Computed values

When the interface between Au(111) and MgTiO₃(0001) is calculated with r2SCAN+rVV10 (remark: this method failed a lab check: a work of adhesion's change between two substrates), the work of separation is 0.73 J/m², the work of adhesion (at most twice the metal's surface energy) is 0.73 J/m² and the contact angle is 114 degrees.
We ran r2SCAN+rVV10 on R-3m B6O(10-11) on C2/c Li3TaO4(010) and found that its work of separation is 1.80 J/m², its shortest distance across is 1.44 Å and its interface dipole is 2.07 eV.
We ran r2SCAN+rVV10 with HSE06 band edges on a film of orthorhombic Ag₃Sn(100) on rhombohedral Ba₃Nb₂O₈(0001) (remark: this method failed a lab check: a barrier's change between two metals on one substrate) and found that its electron barrier is 2.80 eV and its hole barrier is 3.39 eV.
We ran r2SCAN+rVV10 on tetragonal BaWO₄(001) on cubic ZnGa₂O₄(100) and found that its shortest distance across is 1.98 Å and its interface dipole is -0.97 eV.
We ran r2SCAN+rVV10 on the interface between Sn(100) and diamond-type C(110) and found that its spacing is 1.99 Å.
When Rh(001) on YF3(001) (β-YF3 structure) is calculated with r2SCAN+rVV10 (remark: this method failed a lab check: a work of adhesion's change between two substrates), the work of separation is 0.81 J/m², the work of adhesion (at most twice the metal's surface energy) is 0.81 J/m² and the contact angle is 137 degrees.
When the tetragonal CuGaSe₂(101)/chalcopyrite MgGeP₂(101) interface, coincidence cell 2 is calculated with r2SCAN+rVV10 with dielectric-dependent hybrid r2SCAN band edges (remark: this method missed its lab check), the valence offset (film less substrate) is 0.09 eV and the conduction offset (film less substrate) is -0.86 eV.
When Al₀.₂₅Ga₀.₇₅As₀.₁₂₅P₀.₈₇₅/GaP, strained to GaP (110) is calculated with HSE06 + spin-orbit coupling, the electron barrier from the first layer into the second is 0.161 eV, the hole barrier from the first layer into the second is -0.021 eV, the computed first layer's gap is 2.078 eV and the computed second layer's gap is 2.218 eV.